Simulation summary

| Formula | Case | Method | Remark | E_max(proposed path) − E(gas-phase reactant) [eV] |
|---|---|---|---|---|
| Al(CH3)2Cl* dissociation into Al(CH3)2* and Cl* on Al-terminated Al3Ta(110) with 17.9 preadsorbed Ta atoms per nm² | lateral cell area: 1.4 nm² | r2SCAN+rVV10//rev-vdW-DF2 | the same calculation in rev-vdW-DF2 missed its lab check on clean surfaces' barriers; no saddle was found on the path | -3.89 |
| reaction Ru(cod)(CO)3* → Ru(cod)(CO)2* + CO* on Ru(0001) precovered with 1.3 cod per nm² | 1.59 nm² cell, cod: 1,5-cyclooctadiene | r2SCAN+rVV10//rev-vdW-DF2 | the same calculation in rev-vdW-DF2 missed its lab check on clean surfaces' barriers; no saddle, as the path falls straight to the products | -4.75 |
| elementary step BHF2* + * → BF2* + H* on Ir(100) | - | r2SCAN+rVV10//rev-vdW-DF2 | the same calculation in rev-vdW-DF2 missed its lab check; no saddle, as the path falls straight to the products; a reactant or product has no intact minimum | -0.12 |
| the reaction SiH2Cl2* → SiHCl2* + H* on Ru/Si-terminated CsCl-type RuSi(110) precovered with 16.5 Ru per nm² | 0.97 nm² cell | optB88-vdW//rev-vdW-DF2 | the same calculation in rev-vdW-DF2 missed its lab check on clean surfaces' barriers; the surface itself rearranges; the program warned about an electronic state; no saddle was found on the path; further bonds break past the saddle | -0.69 |
| scission of surface-bound RhH(CO)4 into surface-bound RhH(CO)3 and CO on Rh(111) predosed with O to 7.9 atoms/nm² | lateral cell area: 1.01 nm² | RPBE//rev-vdW-DF2 | the layer rearranges into a higher form than its reference, and a lower one may exist; the search may have missed a lower arrangement of the layer; no saddle, and the path may rise further | 0.52 |
| reaction MoH2Cp2* → MoHCp2* + H* on Mo(321) precovered with 10.8 NH per nm² | lateral cell area: 1.67 nm² | optB88-vdW//rev-vdW-DF2 | the same calculation in rev-vdW-DF2 missed its lab check on clean surfaces' barriers; no saddle, as the path falls straight to the products | -0.01 |
| SiH3N(CH3)2* → SiH2N(CH3)2* + H* step on Si-terminated NbSi2(10-12) at a N(CH3)2 precoverage of 3.9 nm⁻² | lateral cell area: 1.53 nm² | RPBE//rev-vdW-DF2 | the layer rearranges into a higher form than its reference, and a lower one may exist; getting through the layer probably has a higher barrier; no saddle, as the path falls straight to the products | 1.34 |